A gain peak (mostly the antisymmetric C-H stretch of CH3 bonded to N; the lower in wavenumber of 2 such) in the infrared difference spectrum (after less before, reacting groups only, field normal to the surface, 20 cm-1 line width) of the step Hf-O-H* + Hf(NMe2)4 → Hf-O-Hf(NMe2)3* + HNMe2 (earlier: HfCl4 binds at O-H and loses Cl as HCl, then H2O replaces the grafted group's Cl with OH, releasing HCl (three times)) on (101) surface of α-cristobalite SiO2 with 4.9 Q³ silanols/nm² (cell area 1.6 nm²) was studied in r2SCAN+rVV10 (remark: such values missed their lab check in r2SCAN+rVV10; the product may have lower forms), where its harmonic wavenumber equals 2976 cm-1.
Within r2SCAN, a Zn atom (bonded to 4 O; 2.18 Å from the defect) at an O vacancy (charge +2; the missing O was bonded to 3 In and 1 Zn; nearest metals Zn at 2.2 Å, In at 2.4 Å, In at 2.5 Å, In at 2.6 Å and In at 3.0 Å) in amorphous indium gallium zinc oxide with an atomic ratio of In:Ga:Zn = 5:1:3 (remark: not checked against measurements; a learned potential made the glass; without the cell's charged background, about 0.2 eV higher per unit of positive charge; with the core hole its sign may differ) is found to have an initial-state Zn 1s binding-energy shift (relative to its element's mean in the defect-free film) of 0.54 eV and an initial-state Zn 1s binding-energy shift (relative to the same atom without the defect) of 0.33 eV.
Within r2SCAN on HSE06 geometries, Zr-site vanadium in monoclinic zirconium oxide (P21/c, #14) (charge -2, spin 3/2, about C1 symmetry, nucleus: O with 2 Zr at 1.97 to 2.09 Å and 1 V at 2.05 Å, 2.05 Å from the atom with the most spin) is found to have a quadrupole coupling eQVzz/h of ¹⁷O of 0.33 MHz and a net spin on the atom (in its Voronoi cell) of 0.038 electrons.
Within optB88-vdW//rev-vdW-DF2, the SiH3Cl* → SiH3* + Cl* step on Si-terminated TaSi2(10-12) at a CH3O precoverage of 7.9 nm⁻² (surface cell area 1.53 nm²) (remark: the same calculation in rev-vdW-DF2 missed its lab check on clean surfaces' barriers; the surface itself rearranges; an adsorbed state may be short-lived; it may split as it lands; the layer has a lower arrangement that the search missed; the search may have missed a lower arrangement of the layer; may include a further rebuilding of the surface; no saddle, and the path may rise further) is found to have an energy of the proposed path's top above the adsorbed reactant of 0.35 eV.